Calculated properties

Q: What does PBEsol on HSE06 geometries give for substitutional Y on the Hf site neighboring substitutional In on the Hf site in monoclinic hafnium dioxide (charge -1, spin 1/2, about C1 symmetry, nucleus: O with 4 Hf at 2.14 to 2.26 Å, 2.69 Å from the atom with the most spin) (remark: this charge is never the stable one)?
A: The isotropic ¹⁷O HFCC is -1.86 MHz, the A_dip(¹⁷O) (A∥ = A_iso + 2A_dip) is -5.64 MHz, the ¹⁷O quadrupolar coupling constant CQ is 0.71 MHz and the integrated spin magnetization in the atom's Voronoi volume is 0.033 electrons.

Task: estimate the HSE06 hybrid DFT result for interstitial H near the interface of pseudomorphic In0.5Ga0.5As on InP(001) (1.1 Å into the InP from interface 1, bonded to 1 P at charge +1, bonded to 2 In at charge -1) (remark: one site in one model; one charge is only metastable; its depth differs with its charge; this method missed its lab check).
Answer: energy of the +1/0 transition level relative to the valence-band edge of In0.5Ga0.5As 1.10 eV, conduction band minimum of In0.5Ga0.5As minus the (+1/0) charge transition level -0.59 eV, energy of the +1/0 transition level relative to the valence-band edge of InP 1.57 eV, conduction band minimum of InP minus the (+1/0) charge transition level -0.24 eV, energy of the +1/-1 transition level relative to the valence-band edge of In0.5Ga0.5As 0.80 eV and conduction band minimum of In0.5Ga0.5As minus the (+1/-1) charge transition level -0.29 eV

Task: estimate the r2SCAN molecular dynamics result for one impact of a neutral 5 eV Cl atom on Si(100)-(2×1):F with one F per dimer Si atom (normal incidence, aimed 0.1 Å from the highest Si atom, on a line passing 0.59 Å from an F 1.5 Å above the top and 0.10 Å from an Si at the top, slab at 0 K, depths below the host's highest atom, negative above it) (remark: one trajectory, not a mean).
Answer: potential energy change ΔV at 90.1 fs along the trajectory 0.78 eV, potential energy change ΔV at 118 fs along the trajectory 0.68 eV, potential energy change ΔV at 197.8 fs along the trajectory 2.40 eV, potential energy change ΔV at 239.4 fs along the trajectory 0.94 eV, potential energy change ΔV at 279.4 fs along the trajectory 0.40 eV and potential energy change ΔV at 360.5 fs along the trajectory 0.93 eV

Q: What does RPBE//rev-vdW-DF2 give for the surface dissociation step SiCl2I2* + * → SiClI2* + Cl* on Co/Si-terminated CoSi2(110)?
A: The energy barrier for the surface reaction from the adsorbed initial state is 0.78 eV and the transition-state energy relative to the gas-phase reactant is 0.86 eV.

Task: estimate the r2SCAN+rVV10//rev-vdW-DF2 result for the reaction Al(CH3CH(CH2)CH3)(Me-amd)* → Al(Me-amd)* + CH3CH(CH2)CH3* on Al-terminated Ni2Al3(10-11) (Me-amd: N,N'-dimethylacetamidinate) (remark: this method puts whole depositions too far uphill).
Answer: ΔE_rxn (species adsorbed separately) 0.26 eV

Q: What does HSE06 hybrid DFT give for substitutional N on the O site neighboring substitutional Ca on the Y site in cubic yttrium(III) oxide (charge +2, spin 1, on the Y site with 6 O at a mean 2.28 Å, about C1 symmetry, nucleus: Y with 5 O at 2.16 to 2.31 Å and 1 N at 2.70 Å, 2.7 Å from the atom with the most spin) (remark: the isotropic part lacks core polarization)?
A: The smallest-magnitude principal component of A(⁸⁹Y) is -1.62 MHz, the intermediate-magnitude principal component of A(⁸⁹Y) is -1.65 MHz and the yttrium-89 principal hyperfine coupling of greatest magnitude is -4.74 MHz.

Q: What does PBEsol ΔSCF on r2SCAN geometries give for an O atom (bonded to 1 Ti at 1.95 Å and 2 Zr at 1.99 to 2.49 Å; 2.8 Å from the defect's centre; 2.0 Å into the monoclinic ZrO2(010) from the electrode's outer plane) at F on N's site (in the electrode's outer plane) in a stack of m-phase ZrO2(010) film between TiN(001) contacts with 5.5 added oxygen atoms per square nanometer (remark: atoms' shifts narrowly missed their lab check; one small model of the interface)?
A: The defect-induced shift in the O 1s binding energy of the same atom is -0.31 eV, the O 1s core-level shift in the initial-state approximation, with respect to the same atom in the absence of the defect is -0.25 eV and the ΔEB^final(O 1s), screening term only, vs. the same atom without the defect is -0.06 eV.

Q: What does PBEsol ΔSCF on r2SCAN+rVV10 geometries give for a Cl atom (in Cl2HSi; bonded to Si; Cl-Si 2.02 Å) of reacted SiHCl3 (split into Cl2HSi (on O) and Cl (on In)) on bare bixbyite In2O3(111) (coverage 0.56 per nm²) (remark: not checked against measurements; other products may be lower)?
A: The Cl 2p3/2 binding energy shift relative to Cl bonded to Si in gas-phase SiHCl3 is -0.98 eV.